Crystal	Space group	Case	Method	Remark	Lowest optical phonon at the zone centre (negative if imaginary) [cm⁻¹]
TiCo3Pt5	Imm2	-	EAM (force field)	-	93.54
ordered Mo0.5W0.5O3	P4mm	(001) plane strained biaxially by -3%	vdW-DF	-	-148.3
Ba2RuFeO6	Fm-3m	-	PET-OMat-S (machine-learned potential)	-	124.4
CS14	R-3m	pressure: 1 GPa	LDA	-	47.99
ordered CaIn0.8Al0.2	P4/mmm	-	PET-OMAD-S (machine-learned potential)	-	48.09
TaAlN	P4/nmm	-	PET-OMat-S (machine-learned potential)	-	72.82
Zr5Si2C3	R-3m	-	PET-MAD-S 1.6 (machine-learned potential)	-	71.10
MnCo2Ni	P4/mmm	-	PET-OMat-S (machine-learned potential)	not the ground state	161.7
Mn5Ni6Al	Immm	-	r2SCAN	-	114.4
LuMnAl	Imma	-	MACE-MPA-0 (machine-learned potential)	-	68.82
urea phase IV (CH4N2O)	-	pressure: 1 GPa	PBEsol+D3(BJ)	-	111.6
C4H4N8O2	P2_1/c	pressure: 4.5 GPa	r2SCAN+D3(BJ)	-	73.43
CuPt-ordered Ga2PAs	R3m	at 0.5 GPa	LDA	-	68.75
KAuC2N2	R-3m	-	PET-OMAD-S (machine-learned potential)	-	59.40
TiMo5Al2	P-4m2	-	EAM (force field)	-	145.4
Ir2Ag3Cu2	C2/m	-	MACE-MPA-0 (machine-learned potential)	-	67.78
HgInAsSe	R3m	-	PET-OMat-S (machine-learned potential)	-	28.27
Mg4SSe2Te	I-42m	-	PET-OMat-S (machine-learned potential)	-	70.16
ScTi2FeO6	R3	-	SevenNet-l3i5 (machine-learned potential)	-	134.4
NbRh2Fe	P4/mmm	-	r2SCAN	-	118.8
C12H4N4S3	Pna2_1	pressure: 3 GPa	MACE-MPA-0+D3(BJ) (machine-learned potential)	-	20.43
Ag7Mg	Fmmm	-	PET-OMAD-S (machine-learned potential)	-	78.76
MoRh6Ga	P4/mmm	-	SevenNet-0 (machine-learned potential)	-	77.80
Zr2MnIr2NiAl2	P-4m2	-	PBEsol	-	96.30
Cd2InBiO6	R3	-	SevenNet-0 (machine-learned potential)	-	83.96
MgCd3SeTe3	Amm2	-	PET-MAD-S 1.6 (machine-learned potential)	-	29.31
TlIn4I5	R-3m	-	PBEsol	-	24.64
In2AlAs3	I4/mmm	-	PBEsol	-	27.91
Zr6RuIn2	P-62m	-	PBEsol	-	72.59
Pd2InTe	P-6m2	-	MACE-MPA-0 (machine-learned potential)	-	81.50
SrTiH4	R-3m	at 4 GPa	r2SCAN	-	133.8
CuAsTe3	Cmc21	-	PBEsol	-	17.69